DFT results

Formula & Space group & Method & Net moment [μB per atom] \\
\hline
Li6CuAsS2 & P63/mmc & r2SCAN & 0.0 \\